Calculated properties

formula & space group & functional & E_form [eV/atom] \\
\hline
B6Ba2H4O13 & P2_1, #4 & rVV10 & -2.38 \\
pyrite-type SiP2 & Pa-3 & HSEsol & -0.20 \\